First-principles data

Calculations on pyridine adsorbed on α-cristobalite SiO2(101) with 4.9 Si-CH3 per nm² (adsorbed without dissociation, 0.61/nm²) with RPBE-D3//r2SCAN+rVV10 (remark: not checked against measurements) yield an adsorption energy (negative if bound) of -0.38 eV.

With vdW-DF2, we obtain for EtSH adsorbed on Ir(111), with a quarter layer of O in fcc hollows (2×2) (adsorbed without dissociation, 0.98/nm²) (remark: not checked against measurements) an adsorption energy (negative if bound) of -1.14 eV.

Calculations on acetone adsorbed on Si(100)-(2×1), with one H on each dimer atom (adsorbed without dissociation, 0.85/nm²) with RPBE-D3//r2SCAN+rVV10 (remark: not checked against measurements; at best metastable, as a reacted form is lower in r2SCAN+rVV10) yield an adsorption energy (negative if bound) of -0.27 eV.

Calculations on trisilylamine adsorbed on Si0.5Ge0.5(100)-(2×1), with one H on each dimer atom (coverage 0.82 per nm², intact) with r2SCAN+rVV10 (remark: not checked against measurements; one random arrangement of the alloy) yield an adsorption energy (negative if bound) of -0.44 eV.

Calculations on N2 adsorbed on fluorinated monoclinic HfO2(-111), with 18.3 F per nm² (coverage 0.76 per nm², intact) with rev-vdW-DF2//r2SCAN+rVV10 (remark: not checked against measurements; the surface is metastable, as it has a lower form) yield an adsorption energy (negative if bound) of -0.13 eV.

With r2SCAN+rVV10//rev-vdW-DF2, we obtain for HBr adsorbed on Mo(110) precovered with 5.3 Br per nm² (1.12 nm² cell) (remark: the same calculation in rev-vdW-DF2 missed its lab check on clean surfaces) an adsorption energy (negative if bound) of -0.38 eV and a change in adsorption energy from the clean surface (positive if weaker) of 0.21 eV.

With rev-vdW-DF2, we obtain for Ti(NMe2)4 adsorbed on bare NiAl(110) (coverage 1.08 per nm², intact) (remark: the same calculation in r2SCAN+rVV10 missed its lab check) an adsorption energy (negative if bound) of -1.54 eV.

With rev-vdW-DF2, we obtain for CO adsorbed on N-precovered Rh(111) with 4.0 N atoms per nm² (slab area 1.01 × 10⁻¹⁴ cm² per cell) (remark: this method missed its lab check on clean surfaces) an adsorption energy (negative if bound) of -1.89 eV and a change in adsorption energy from the clean surface (positive if weaker) of 0.22 eV.

With rev-vdW-DF2//r2SCAN+rVV10, we obtain for atomic N adsorbed on bare anatase TiO2(101) (areal density of adsorbates: 0.86 nm⁻²) (remark: not checked against measurements) an adsorption energy (negative if bound) of -2.01 eV and an adsorption energy (against half a free N2 molecule) of 3.14 eV.

With vdW-DF2, we obtain for Hf(OEt)4 adsorbed on bare W(110) (adsorbed without dissociation, 0.67/nm²) (remark: the same calculation in r2SCAN+rVV10 missed its lab check; counts from the monomer, though the vapour can be largely dimers) an adsorption energy (negative if bound) of -2.43 eV.

With r2SCAN+rVV10//rev-vdW-DF2, we obtain for I adatom on Ni/Si-terminated NiSi(111) (remark: the same calculation in rev-vdW-DF2 missed its lab check) an adsorption energy (negative if bound) of -2.91 eV and a formation energy (against HI(g) and H2(g)) of -1.82 eV.

With RPA@PBEsol//r2SCAN+rVV10, we obtain for SiH3(NMe2) adsorbed on bare TiN(100) (adsorbed without dissociation, 0.86/nm²) (remark: not checked against measurements) an adsorption energy (negative if bound) of -1.47 eV.